crystal, system, method, remark, shortest pseudocubic lattice parameter [angstrom], length of the middle pseudocubic axis [angstrom], largest of the three pseudocubic cell lengths [angstrom]
nonpolar orthorhombic Pbcn Hf₀.₅Zr₀.₅O₂ co-doped with 3.12% Ta on the cation sublattice and 1.56% N on the anion sublattice, "unstressed, disorder represented by a single Zr₁₆Hf₁₅TaO₆₃N quasirandom cell", DFT-PBEsol, not checked against measurements, 4.942, 5.194, 5.694
monoclinic P21/c HfO₂ with 6.25% cation-site Al doping and 1.56% of O sites vacant for charge compensation, "Hf₃₀Al₂O₆₃ SQS supercell, one configuration, matched to the polar phase's (001) plane at +2% biaxial strain, own lowest-energy orientation", DFT (r2SCAN), not checked against measurements, 5.111, 5.113, 5.349